First-principles data

Within r2SCAN+rVV10//rev-vdW-DF2, chd adsorbed on Mo(110) precovered with 10.7 F per nm² (1.12 nm² cell, chd: 1,3-cyclohexadiene) (remark: the same calculation in rev-vdW-DF2 missed its lab check on clean surfaces; the layer rearranges into a higher form than its reference, and a lower one may exist; the layer has a lower arrangement that the search missed) is found to have an adsorbate binding energy (negative = attractive) of -2.56 eV and a shift in adsorption energy vs. the clean surface (positive if weaker) of 0.48 eV.